First-principles data

Formula, Symmetry, System, Functional, Surface energy per unit area [J/m^2]
Hf₂Rh₂In, P4/mbm, "(100) facet, 11.3 Å slab", DFT (PBEsol), 1.91